Calculated properties

Ca1 F1 I1 (11-20) [P63/mmc], 11.0-Å-thick slab by HSE06@PBE -> electron affinity χ 1.8 eV